DFT results

| Compound | System | Theory | Remark | Lowest defect formation energy over all sites, charge state +2 [eV] |
|---|---|---|---|---|
| oxygen vacancy (V_O) in amorphous InGaZnO4 quenched at 270 K/ps | number of atoms: 168, sample index: 8, Fermi level: CBM, reference: ½O2 | HISS | a learned potential made the glass; not checked against measurements; corrected for the glass's own relaxation | 3.66 |